Simulation summary

formula  space group  theory  R at λ = 450 nm [%]  R at λ = 550 nm [%]  R at λ = 633 nm [%]  R at λ = 650 nm [%]
Li3Ba2CdBi4  P-4m2, #115  r2SCAN+rVV10  46  37  33  33
SrAuAl2  Cmcm, #63  DFT-r2SCAN  53  49  58  59
Sr4CdTl3  I4/mmm, #139  DFT-r2SCAN  63  55  69  70
CaScAu4Al2  R-3m, #166  DFT-r2SCAN  53  60  68  68